Simulation summary

Within HSE06 hybrid DFT, a W dopant on a Hf site adjacent to a Hf monovacancy in monoclinic hafnium oxide (charge -3, spin 1/2, about C1 symmetry, nucleus: O with 1 W at 1.81 Å and 1 Hf at 2.06 Å, 1.81 Å from the atom with the most spin) is found to have a ¹⁷O A_iso of 2.65 MHz, an A_dip(¹⁷O) (A∥ = A_iso + 2A_dip) of 2.74 MHz, an e²qQ/h for ¹⁷O of 2.70 MHz, an asymmetry parameter η of 0.47, a net unpaired spin inside the atomic Voronoi polyhedron of 0.001 electrons and a spin-up minus spin-down p occupation in the atom's PAW sphere of -0.013 electrons.